{"compound": "LiAlCl4", "space_group": "P21/c, no. 14", "method": "r²SCAN", "average phonon frequency of the Li atoms [cm⁻¹]": 216, "average phonon frequency of the Al atoms [cm⁻¹]": 365, "average phonon frequency of the Cl atoms [cm⁻¹]": 165}
{"compound": "Nb2BN", "space_group": "Cmcm, no. 63", "method": "r²SCAN", "average phonon frequency of the Nb atoms [cm⁻¹]": 219, "average phonon frequency of the B atoms [cm⁻¹]": 584, "average phonon frequency of the N atoms [cm⁻¹]": 495}